{"compound": "low-cristobalite SiO2(101) with 4.9 single silanol groups per square nanometre", "system": "reaction O-H* + Si(nPr)Cl3 → O-SiCl3* + C3H8 (first ligand exchange), surface supercell of 1.63 nm²", "method": "transition-state theory on ωB97M-V//r2SCAN+rVV10", "remark": "r2SCAN+rVV10 missed its lab check on barriers", "log rate (base 10, s⁻¹ per free site) with the gas at 1 Torr as the initial state, at 100 °C": -20.4, "log rate (base 10, s⁻¹ per free site) with the gas at 1 Torr as the initial state, at 200 °C": -16.4, "log rate (base 10, s⁻¹ per free site) with the gas at 1 Torr as the initial state, at 300 °C": -13.7, "log rate (base 10, s⁻¹ per free site) with the gas at 1 Torr as the initial state, at 400 °C": -11.8, "log10 k (s⁻¹) for barrier crossing from the adsorbed state, 100 °C": -15.4, "log10 k (s⁻¹) for barrier crossing from the adsorbed state, 200 °C": -9.7}
{"compound": "Rh(110)", "method": "RPBE", "workfunction [eV]": 4.50}